compound; symmetry; system; method; calculated electronic band gap [eV]; measured
rocksalt AlN; -; -; optB86b-vdW; 4.60; AlN (phase not stated): band gap 6.2 eV (extrapolated to 0 K, Varshni fit)
Sn₂Si₃CGe₄; Imm2, no. 44; +2% biaxial strain in (001), no Poisson relaxation; PBEsol; 0.00; -